Simulation summary

Compound & Case & Theory & Remark & Thermodynamic transition level ε(+2/+1) relative to the valence band maximum of amorphous Y2O3 [eV] \\
\hline
oxygen vacancy (V_O) close to the interface between amorphous Y2O3 and amorphous SiO2 & 1.7 Å from interface 1 in a-Y2O3, coordinated by 4 Y & HISS & one site in one model; a metastable level in HSE06; the glass itself may hold the carrier; not converged with the cell's size; a lower structure may be missing; the same calculation in HSE06 missed its lab check & 5.05 \\